DFT results

r²SCAN run on TaP (I4₁md), -3.6% strain applied along the [001] axis finished: lowest optical phonon frequency at Γ (imaginary shown as negative) = 144.9 cm-1
HSE run on LaAl2C2 (P-3m1) finished: E_form = -0.3 eV atom⁻¹
vdW-DF2 run on Cu₃Ca₂Si (R-3m), same cell size and shape as Ca₂Ir₃Si finished: electronic DOS in a window of about ±0.2 eV centered on the Fermi energy = 0.418 states/eV per atom
HISS run on ordered Cd₀.₆Hg₀.₄Se₀.₄Te₀.₆ (R3m) finished: theoretical lowest direct band-gap energy E_dir = 0.470 eV
GGA-PBEsol run on ordered W₀.₂Mo₀.₈C (P-6m2) finished: a = 2.892 Å, c-axis length = 14.06 Å, ρ = 10.23 g/cm³, average nearest-neighbor distance = 2.182 Å
r²SCAN run on Hg3Se2Te (Pmm2) finished: mean atomic volume = 31 Å³ per atom
r²SCAN run on V2RhSi2 (P4/mbm) finished: basal-plane ρ_e-ph at room temperature = 74.45 μΩ-cm, e-ph resistivity at room temperature (I ∥ c) = 67.48 μΩ-cm, electron-phonon coupling constant λ = 0.502, electronic MFP λ_e (T = 300 K) = 3.175 nm
MACE-MPA-0 (machine-learned potential) run on ordered Cd₀.₅Hg₀.₂₅Zn₀.₂₅S (P3m1) finished: mean atomic volume = 25 Å³ per atom
HSEsol run on WVCN (Pmn2₁), same cell size and shape as NbWCN finished: theoretical E_g = 0.0 eV
GGA-PBEsol run on Ag₂Cs₂Si₃C (Pmm2) finished: mean atomic volume = 43 Å³ per atom
PET-OMat-S+D3(BJ) (machine-learned potential) run on KAsS₂ (P-3m1) finished: mean atomic volume = 23 Å³ per atom
GGA-PBEsol run on Zn₂MgSeTe₂ (P3m1) finished: mean atomic volume = 28 Å³ per atom
SCAN+rVV10 run on InSr₂O₃Cl (P4/nmm) finished: direction-averaged hole mass m_h (harmonic mean) = 0.841 m_e
SCAN+rVV10 run on In₂TaTi₃ (P4/mmm), at a pressure of 5 GPa finished: electronic DOS in a window of about ±0.2 eV centered on the Fermi energy = 0.603 states/eV per atom
GGA-PBEsol run on NbSrNO₂ (Ima2) finished: E_form = -2.4 eV atom⁻¹
PBEsol+DMFT run on RhTa (P2₁/m) finished: largest screened d-shell local moment in the paramagnetic phase = 0.048 μB, largest instantaneous d-electron local moment = 1.257 μB, m*/m_band = 1.037
MACE-MPA-0 (machine-learned potential) run on Al₆PdCa (P4/mmm), (001)-plane biaxial strain: -2.4% finished: mean atomic volume = 19 Å³ per atom
r²SCAN+rVV10+SOC run on LaCuSb (I41md) (remark: doubtful: it includes the strain energy of another functional's geometry) finished: E_form = -0.9 eV atom⁻¹
LDA run on ZnIn₅ (Cmmm) (remark: doubtful: it includes the strain energy of another functional's geometry) finished: E_form = 0.1 eV atom⁻¹
GGA-PBEsol run on AuAgCu₂ (P2/m), same cell size and shape as Pd₂AgAu finished: lowest optical phonon frequency at Γ (imaginary shown as negative) = 34.19 cm-1
SevenNet-0 (machine-learned potential) run on MgBa₃N₂O (P4/mmm) finished: bulk modulus B = 54 GPa
HISS run on RhCoLa (Imma), same cell size and shape as LaIrRh finished: electronic DOS in a window of about ±0.2 eV centered on the Fermi energy = 0.519 states/eV per atom, DOS spin polarization near E_F = -14.85 %, maximum local spin moment = 1.943 μB
GGA-PBEsol run on Au₃Zr₂Ag (P4/mmm) finished: theoretical E_g = 0.0 eV
r²SCAN+D3(BJ)-ATM run on IrLiTe₂ (P-3m1) (remark: doubtful: the gap is so narrow that the bands may be inverted) finished: direction-averaged hole mass m_h (harmonic mean) = 0.317 m_e
HSE12s run on HgCd₂SeTe₂ (Cm) finished: theoretical lowest direct band-gap energy E_dir = 0.920 eV
r²SCAN+rVV10 run on PbSnSeTe (Pmc2₁) finished: E_form = -0.5 eV atom⁻¹
GGA-PBEsol run on Ta₄ScHf (F-43m) finished: E_form = 0.2 eV atom⁻¹
WC run on ZnTiZr₂ (P4₂/mmc) (remark: doubtful: it includes the strain energy of another functional's geometry) finished: E_form = -0.1 eV atom⁻¹
PET-OMat-S (machine-learned potential) run on ZnScLa₂ (P4mm) finished: isotropic shear modulus μ (Hill approximation) = 20.54 GPa, VRH Young's modulus = 50.11 GPa, C11 = 60.29 GPa, C12 = 17.79 GPa, C13 = 22.65 GPa, C33 = 32.11 GPa
r²SCAN run on Sn₃In₃Ni₂Sr₂ (C2) finished: electronic DOS in a window of about ±0.4 eV centered on the Fermi energy = 0.406 states/eV per atom, maximum zone-centre phonon frequency ω_max of the modelled cell = 227.6 cm-1, mixing energy relative to SrNiSn₃ and SrNiIn₃ in the I4mm structure = -18.44 meV/atom
HSE run on K₂RbFrOI₂ (I4mm) finished: theoretical lowest direct band-gap energy E_dir = 2.371 eV, direction-averaged hole mass m_h (harmonic mean) = 2.162 m_e
HSEsol run on AuPtCuMn (Pmmm) finished: net spin moment = 0.0 μB/atom